AuCrSe2 (space group R3m) / HSE / directionally averaged hole effective mass (harmonic mean): 0.316 m₀ / maximum local spin moment: 3.152 Bohr magnetons